Computed values

With DFT (LDA), we obtain for a substitutional Pd impurity at the Rh site in cubic Ga2RhLi in Fm-3m, #225 (1 in 8) a substitution energy of 0.0 eV.
Calculations on the neutral Te vacancy in tetragonal InLa5Te4 in I4/m, #87 (30-atom cell) with DFT-HSE06 yield a density of states within about 0.4 eV of the Fermi energy of 0.424 states/eV per atom.
With DFT-r2SCAN, we obtain for cubic AgSc5Se8 in F-43m, #216 a conduction-band effective mass of 0.65 m₀.
With HSEsol, we obtain for a 2D sheet of rhombohedral PtSn2Se6 in R-3, #148 (2 layers) a conduction band minimum below the vacuum level of 4.7 eV.
Calculations on rhombohedral AuPd3Sb8 in R-3, #148 with r2SCAN+SOC yield a computed VBM–CBM gap of 0.0 eV.
Calculations on Mn4Co3Ni in P4/mmm with DFT-HSE06 yield a density of states within about 0.2 eV of the Fermi energy of 0.487 states/eV per atom, a DOS spin polarization near E_F of -65.09 % and a maximum local spin moment of 3.707 μ_B.
With MS0, we obtain for the neutral Ge vacancy (site 6 of 6) in monoclinic Sn2Ge6Se7Te in Pm, #6 (32-atom cell, from the pure elements) (remark: doubtful: it includes the strain energy of another functional's geometry) an E_f of 1.1 eV.
Calculations on the monoclinic Cu4Y3Si2 (001) surface in C2/m, #12 (7.7 Å film) with DFT-r2SCAN yield a density of states within about 0.2 eV of the Fermi energy of 0.472 states/eV per atom.